DFT results

When a freestanding Hf0.5Zr0.5O2 membrane with (100) faces and 6 cation layers, derived from the centrosymmetric Pbcn polymorph (indexed on a 4.9 × 5.7 × 5.2 Å cell, Hf and Zr in alternate planes, in-plane lattice relaxed, with areas as cut, bare) is calculated with r²SCAN+rVV10 (remark: not checked against measurements), the mean bond length of O bound to 2 cations (at the surface) is 1.96 Å, the mean Bader charge of O bound to 2 cations (at the surface) is -1.22 e, the mean bond length of O bound to 3 cations (at the surface) is 2.09 Å and the mean Bader charge of O bound to 3 cations (at the surface) is -1.31 e.